Computed values

Si [Fd-3m], interstitial Ta at the Lomer edge dislocation, Burgers vector 1/2⟨110⟩, line along ⟨110⟩, glide plane (001), core structure: 5/7 ring, one defect per 15.4 Å of line / DFT (r2SCAN) (remark: the crystal between the cell's cores is strongly sheared) / distance from Ta to its nearest atom (at the core, charge -1) 2.44 Å / Löwdin charge of Ta (at the core, charge -1) 0.29 e / distance of its best site from the core's centre (charge -1) 4.6 Å / excess Voronoi volume of its best site in the clean core (charge -1) 3.7 %
cubic Al [Fm3̄m], Ta on Al's site at the top of the slip by 1/6[11-2] on (111) / DFT (r2SCAN) / distance from Ta to its nearest atom (on the site nearest the fault plane) 2.749 Å / distance from Ta to its nearest atom (far from the fault) 2.807 Å / relaxation volume (far from the fault) 1.6 Å³
Ir [Fm-3m], Ta on Ir's site at the 1/2⟨110⟩ edge dislocation, Burgers vector 1/2⟨110⟩, line along ⟨112⟩, glide plane (111), one defect per 9.4 Å of line / DFT (PBEsol) / distance from Ta to its nearest atom (in the bulk) 2.71 Å / Löwdin charge of Ta (in the bulk) 0.08 e